cubic HgTe (space group F-43m) (temperature: 300) was studied in Boltzmann equation in PBEsol (remark: without scattering by electrons), where its mean κ_L at 300 K (BTE, PBEsol) equals 1.91 W/(m·K), its lattice thermal conductivity along the least conductive direction at 300 K (BTE, PBEsol) equals 1.91 W/(m·K) and its ratio of κ_ph in the most conductive direction to that in the least conductive (300 K, Boltzmann equation, PBEsol) equals 1.00. As measured, HgTe (F-43m) has a thermal conductivity of 2 W/(m K) (sphalerite, 300 K).
monoclinic Ag2AlInS2Se2 (space group C2) (temperature: 300) was studied in Boltzmann equation in PBEsol, where its mean κ_L at 300 K (BTE, PBEsol) equals 0.56 W/(m·K), its lattice thermal conductivity along the least conductive direction at 300 K (BTE, PBEsol) equals 0.47 W/(m·K), its ratio of κ_ph in the most conductive direction to that in the least conductive (300 K, Boltzmann equation, PBEsol) equals 1.46, its average phonon linewidth-to-frequency ratio at 300 K from the Boltzmann transport equation with PBEsol equals 5.38 % and its coherence fraction κ_C/κ_L at 300 K (PBEsol, BTE) equals 18.88 %.
Within Boltzmann equation in PBEsol, rhombohedral lanthanum magnesium nickel oxide (La2MgNiO6) (space group R-3) (temperature: 300) is found to have a mean κ_L at 300 K (BTE, PBEsol) of 2.18 W/(m·K), a lattice thermal conductivity along the least conductive direction at 300 K (BTE, PBEsol) of 2.02 W/(m·K), a ratio of κ_ph in the most conductive direction to that in the least conductive (300 K, Boltzmann equation, PBEsol) of 1.23, an average phonon linewidth-to-frequency ratio at 300 K from the Boltzmann transport equation with PBEsol of 3.38 % and a coherence fraction κ_C/κ_L at 300 K (PBEsol, BTE) of 17.39 %.
tetragonal TlInTe2 (space group I4/mcm) (temperature: 300) was studied in Boltzmann equation in PBEsol, where its mean κ_L at 300 K (BTE, PBEsol) equals 0.46 W/(m·K), its lattice thermal conductivity along the least conductive direction at 300 K (BTE, PBEsol) equals 0.27 W/(m·K), its ratio of κ_ph in the most conductive direction to that in the least conductive (300 K, Boltzmann equation, PBEsol) equals 3.14, its average phonon linewidth-to-frequency ratio at 300 K from the Boltzmann transport equation with PBEsol equals 7.60 % and its coherence fraction κ_C/κ_L at 300 K (PBEsol, BTE) equals 14.00 %. Experiment gives TlInTe2 (I4/mcm) a thermal conductivity of 0.46 W/(m K) (303 K, lattice part).
Within Boltzmann equation in PBEsol, ferroelectric LiO3Ta (space group R3c) (temperature: 300) is found to have a mean κ_L at 300 K (BTE, PBEsol) of 5.85 W/(m·K), a lattice thermal conductivity along the least conductive direction at 300 K (BTE, PBEsol) of 5.22 W/(m·K), a ratio of κ_ph in the most conductive direction to that in the least conductive (300 K, Boltzmann equation, PBEsol) of 1.36, an average phonon linewidth-to-frequency ratio at 300 K from the Boltzmann transport equation with PBEsol of 2.90 % and a coherence fraction κ_C/κ_L at 300 K (PBEsol, BTE) of 7.00 %. In experiments on it, the thermal conductivity is 4.2 W/(m K) (single crystal).
hexagonal scandium indium oxide (ScInO3) (space group P63cm) (temperature: 300) was studied in Boltzmann equation in PBEsol, where its mean κ_L at 300 K (BTE, PBEsol) equals 2.26 W/(m·K), its lattice thermal conductivity along the least conductive direction at 300 K (BTE, PBEsol) equals 1.85 W/(m·K), its ratio of κ_ph in the most conductive direction to that in the least conductive (300 K, Boltzmann equation, PBEsol) equals 1.66, its average phonon linewidth-to-frequency ratio at 300 K from the Boltzmann transport equation with PBEsol equals 5.85 % and its coherence fraction κ_C/κ_L at 300 K (PBEsol, BTE) equals 29.69 %.
Within Boltzmann equation in PBEsol, tetragonal mercury beryllium sulfide (Hg3BeS4) (space group I-42m) (temperature: 300) is found to have a mean κ_L at 300 K (BTE, PBEsol) of 0.99 W/(m·K), a lattice thermal conductivity along the least conductive direction at 300 K (BTE, PBEsol) of 0.85 W/(m·K), a ratio of κ_ph in the most conductive direction to that in the least conductive (300 K, Boltzmann equation, PBEsol) of 1.24, an average phonon linewidth-to-frequency ratio at 300 K from the Boltzmann transport equation with PBEsol of 5.40 % and a coherence fraction κ_C/κ_L at 300 K (PBEsol, BTE) of 16.00 %.
Zn2SiS4 (space group I-4) (temperature: 300) was studied in Boltzmann equation in PBEsol, where its mean κ_L at 300 K (BTE, PBEsol) equals 10.43 W/(m·K), its lattice thermal conductivity along the least conductive direction at 300 K (BTE, PBEsol) equals 9.65 W/(m·K), its ratio of κ_ph in the most conductive direction to that in the least conductive (300 K, Boltzmann equation, PBEsol) equals 1.12, its average phonon linewidth-to-frequency ratio at 300 K from the Boltzmann transport equation with PBEsol equals 1.14 % and its coherence fraction κ_C/κ_L at 300 K (PBEsol, BTE) equals 0.74 %.
Within Boltzmann equation in PBEsol, tetragonal beryllium cadmium tin phosphide (BeCdSn2P4) (space group I-4) (temperature: 300) is found to have a mean κ_L at 300 K (BTE, PBEsol) of 18.07 W/(m·K), a lattice thermal conductivity along the least conductive direction at 300 K (BTE, PBEsol) of 16.59 W/(m·K), a ratio of κ_ph in the most conductive direction to that in the least conductive (300 K, Boltzmann equation, PBEsol) of 1.13, an average phonon linewidth-to-frequency ratio at 300 K from the Boltzmann transport equation with PBEsol of 0.64 % and a coherence fraction κ_C/κ_L at 300 K (PBEsol, BTE) of 0.32 %.
Zn5SeS4 (space group I-4) (temperature: 300) was studied in Boltzmann equation in PBEsol, where its mean κ_L at 300 K (BTE, PBEsol) equals 23.73 W/(m·K), its lattice thermal conductivity along the least conductive direction at 300 K (BTE, PBEsol) equals 22.76 W/(m·K), its ratio of κ_ph in the most conductive direction to that in the least conductive (300 K, Boltzmann equation, PBEsol) equals 1.06, its average phonon linewidth-to-frequency ratio at 300 K from the Boltzmann transport equation with PBEsol equals 1.39 % and its coherence fraction κ_C/κ_L at 300 K (PBEsol, BTE) equals 0.68 %.
orthorhombic silver magnesium indium selenide (AgMg2InSe4) (space group Pmn21) (temperature: 300) was studied in Boltzmann equation in PBEsol, where its mean κ_L at 300 K (BTE, PBEsol) equals 1.69 W/(m·K), its lattice thermal conductivity along the least conductive direction at 300 K (BTE, PBEsol) equals 1.48 W/(m·K), its ratio of κ_ph in the most conductive direction to that in the least conductive (300 K, Boltzmann equation, PBEsol) equals 1.24, its average phonon linewidth-to-frequency ratio at 300 K from the Boltzmann transport equation with PBEsol equals 2.29 % and its coherence fraction κ_C/κ_L at 300 K (PBEsol, BTE) equals 6.27 %.
rhombohedral magnesium scandium chromium sulfide (Mg2ScCr3S8) (space group R-3m) (temperature: 300) was studied in Boltzmann equation in PBEsol (remark: without scattering by spins), where its mean κ_L at 300 K (BTE, PBEsol) equals 11.65 W/(m·K), its lattice thermal conductivity along the least conductive direction at 300 K (BTE, PBEsol) equals 11.57 W/(m·K) and its ratio of κ_ph in the most conductive direction to that in the least conductive (300 K, Boltzmann equation, PBEsol) equals 1.02.
Within Boltzmann equation in PBEsol, Hg2Zn2TeS3 (space group C2) (temperature: 300) is found to have a mean κ_L at 300 K (BTE, PBEsol) of 1.16 W/(m·K), a lattice thermal conductivity along the least conductive direction at 300 K (BTE, PBEsol) of 1.15 W/(m·K), a ratio of κ_ph in the most conductive direction to that in the least conductive (300 K, Boltzmann equation, PBEsol) of 1.02, an average phonon linewidth-to-frequency ratio at 300 K from the Boltzmann transport equation with PBEsol of 3.27 % and a coherence fraction κ_C/κ_L at 300 K (PBEsol, BTE) of 6.67 %.
Within Boltzmann equation in PBEsol, rhombohedral magnesium aluminum chromium sulfide (Mg2AlCr3S8) (space group R-3m) (temperature: 300) (remark: without scattering by spins) is found to have a mean κ_L at 300 K (BTE, PBEsol) of 15.53 W/(m·K), a lattice thermal conductivity along the least conductive direction at 300 K (BTE, PBEsol) of 14.68 W/(m·K) and a ratio of κ_ph in the most conductive direction to that in the least conductive (300 K, Boltzmann equation, PBEsol) of 1.09.
Within Boltzmann equation in PBEsol, MgHgTe2 (space group I-42d) (temperature: 300) is found to have a mean κ_L at 300 K (BTE, PBEsol) of 0.92 W/(m·K), a lattice thermal conductivity along the least conductive direction at 300 K (BTE, PBEsol) of 0.91 W/(m·K), a ratio of κ_ph in the most conductive direction to that in the least conductive (300 K, Boltzmann equation, PBEsol) of 1.03, an average phonon linewidth-to-frequency ratio at 300 K from the Boltzmann transport equation with PBEsol of 3.99 % and a coherence fraction κ_C/κ_L at 300 K (PBEsol, BTE) of 8.66 %.
Mg2Sc3CrS8 (space group R-3m) (temperature: 300) was studied in Boltzmann equation in PBEsol (remark: without scattering by spins), where its mean κ_L at 300 K (BTE, PBEsol) equals 8.45 W/(m·K), its lattice thermal conductivity along the least conductive direction at 300 K (BTE, PBEsol) equals 8.08 W/(m·K) and its ratio of κ_ph in the most conductive direction to that in the least conductive (300 K, Boltzmann equation, PBEsol) equals 1.07.
Within Boltzmann equation in PBEsol, orthorhombic Ga5P3Se3 (space group Pmm2) (temperature: 300, grain: 20) is found to have a mean κ_L at 300 K (BTE, PBEsol) of 8.26 W/(m·K), a lattice thermal conductivity along the least conductive direction at 300 K (BTE, PBEsol) of 5.58 W/(m·K), a ratio of κ_ph in the most conductive direction to that in the least conductive (300 K, Boltzmann equation, PBEsol) of 2.28, an average phonon linewidth-to-frequency ratio at 300 K from the Boltzmann transport equation with PBEsol of 0.84 %, a coherence fraction κ_C/κ_L at 300 K (PBEsol, BTE) of 0.98 % and a directionally averaged κ_L at 300 K for 20 nm grains from the PBEsol phonon BTE of 2.711 W/(m·K).
Within Boltzmann equation in PBEsol, tetragonal cesium actinium niobium oxide (CsAcNb2O7) (space group P4/mmm) (temperature: 300) is found to have a mean κ_L at 300 K (BTE, PBEsol) of 2.18 W/(m·K), a lattice thermal conductivity along the least conductive direction at 300 K (BTE, PBEsol) of 0.73 W/(m·K), a ratio of κ_ph in the most conductive direction to that in the least conductive (300 K, Boltzmann equation, PBEsol) of 3.96, an average phonon linewidth-to-frequency ratio at 300 K from the Boltzmann transport equation with PBEsol of 7.26 % and a coherence fraction κ_C/κ_L at 300 K (PBEsol, BTE) of 21.14 %.
wurtzite CdS (temperature: 300) was studied in Boltzmann equation in PBEsol, where its mean κ_L at 300 K (BTE, PBEsol) equals 12.57 W/(m·K), its lattice thermal conductivity along the least conductive direction at 300 K (BTE, PBEsol) equals 12.18 W/(m·K), its ratio of κ_ph in the most conductive direction to that in the least conductive (300 K, Boltzmann equation, PBEsol) equals 1.10, its average phonon linewidth-to-frequency ratio at 300 K from the Boltzmann transport equation with PBEsol equals 0.78 % and its coherence fraction κ_C/κ_L at 300 K (PBEsol, BTE) equals 0.34 %. Measurements on it find a thermal conductivity of 0.16 W/(cm K) (wurtzite, 298 K).
spinel Cr2MgO4 (temperature: 300) was studied in Boltzmann equation in PBEsol (remark: without scattering by spins), where its mean κ_L at 300 K (BTE, PBEsol) equals 35.10 W/(m·K), its lattice thermal conductivity along the least conductive direction at 300 K (BTE, PBEsol) equals 35.10 W/(m·K) and its ratio of κ_ph in the most conductive direction to that in the least conductive (300 K, Boltzmann equation, PBEsol) equals 1.00.
Within Boltzmann equation in PBEsol, GaSiO3 (space group P-31m) (temperature: 300) is found to have a mean κ_L at 300 K (BTE, PBEsol) of 39.07 W/(m·K), a lattice thermal conductivity along the least conductive direction at 300 K (BTE, PBEsol) of 26.90 W/(m·K), a ratio of κ_ph in the most conductive direction to that in the least conductive (300 K, Boltzmann equation, PBEsol) of 1.68, an average phonon linewidth-to-frequency ratio at 300 K from the Boltzmann transport equation with PBEsol of 0.80 % and a coherence fraction κ_C/κ_L at 300 K (PBEsol, BTE) of 1.00 %.
OsSbSe (space group P21/c) (temperature: 300) was studied in Boltzmann equation in PBEsol, where its mean κ_L at 300 K (BTE, PBEsol) equals 22.38 W/(m·K), its lattice thermal conductivity along the least conductive direction at 300 K (BTE, PBEsol) equals 20.68 W/(m·K), its ratio of κ_ph in the most conductive direction to that in the least conductive (300 K, Boltzmann equation, PBEsol) equals 1.21, its average phonon linewidth-to-frequency ratio at 300 K from the Boltzmann transport equation with PBEsol equals 0.25 % and its coherence fraction κ_C/κ_L at 300 K (PBEsol, BTE) equals 0.44 %.
Within Boltzmann equation in PBEsol, chalcopyrite CuAlS2 (space group I-42d) (temperature: 300) is found to have a mean κ_L at 300 K (BTE, PBEsol) of 8.16 W/(m·K), a lattice thermal conductivity along the least conductive direction at 300 K (BTE, PBEsol) of 8.02 W/(m·K), a ratio of κ_ph in the most conductive direction to that in the least conductive (300 K, Boltzmann equation, PBEsol) of 1.05, an average phonon linewidth-to-frequency ratio at 300 K from the Boltzmann transport equation with PBEsol of 2.29 % and a coherence fraction κ_C/κ_L at 300 K (PBEsol, BTE) of 1.47 %.
Mg2CdZn2S5 (space group I-4m2) (temperature: 300) was studied in Boltzmann equation in PBEsol, where its mean κ_L at 300 K (BTE, PBEsol) equals 8.66 W/(m·K), its lattice thermal conductivity along the least conductive direction at 300 K (BTE, PBEsol) equals 6.21 W/(m·K), its ratio of κ_ph in the most conductive direction to that in the least conductive (300 K, Boltzmann equation, PBEsol) equals 1.59, its average phonon linewidth-to-frequency ratio at 300 K from the Boltzmann transport equation with PBEsol equals 1.54 % and its coherence fraction κ_C/κ_L at 300 K (PBEsol, BTE) equals 2.11 %.